Computed values

Ba2ZnSn3 (space group Fmmm) was studied in r²SCAN, where its formation energy from the elements equals -0.65 eV per atom. Within r²SCAN, RbK2PuF6 (space group P21/c) is found to have a formation energy from the elements of -3.40 eV per atom. PbGaNpO5 (space group C2/c) was studied in r²SCAN, where its formation energy from the elements equals -2.38 eV per atom. Lu3Ru (space group Pnma) was studied in r²SCAN, where its formation energy from the elements equals -0.36 eV per atom. Mo4(P4O13)(PO4)(P2O7) (space group P-1) was studied in r2SCAN+U, where its formation energy from the elements equals -2.33 eV per atom. RbTcF6 (space group R-3m) was studied in r²SCAN, where its formation energy from the elements equals -2.61 eV per atom. InGaSe3 (space group C2/m) was studied in r2SCAN+rVV10, where its formation energy from the elements equals -0.61 eV per atom. Within r²SCAN, SrRhCu2Ga4 (space group R-3m) is found to have a formation energy from the elements of -0.38 eV per atom. Within r²SCAN, MnPd15Sn4 (space group P4/mmm) is found to have a formation energy from the elements of -0.46 eV per atom. Ga5Al (space group Cmmm) was studied in r²SCAN, where its formation energy from the elements equals 0.13 eV per atom. Within r²SCAN, K2Ag2SiS4 (space group Fddd) is found to have a formation energy from the elements of -0.92 eV per atom. Within r²SCAN, NiAuZn3 (space group P21/m) is found to have a formation energy from the elements of -0.17 eV per atom. Within r²SCAN, La3CoGe (space group P21/m) is found to have a formation energy from the elements of -0.39 eV per atom. Within r²SCAN, Na3LaU2S6 (space group C2/m) is found to have a formation energy from the elements of -1.88 eV per atom. MnPd6As (space group P4/mmm) was studied in r²SCAN, where its formation energy from the elements equals -0.29 eV per atom. Within r²SCAN, Ti8RhBi2 (space group C2/m) is found to have a formation energy from the elements of -0.23 eV per atom.